Calculated properties

[Ni(C2H4NO2)3]⁻(aq), octahedral, triplet, ligand bound by 3 amine N and 3 carboxyl O; ligand, in any protonation state: glycinate; B3LYP-D4/C-PCM with 12 explicit outer waters; mean coordination bond length ⟨Ni–O(carboxyl)⟩: 2.102 angstrom; ⟨r(Ni–N_amine)⟩: 2.110 angstrom; number of solute–H···OH₂ hydrogen bonds to the outer waters: 3; nHB accepted from outer-shell waters: 10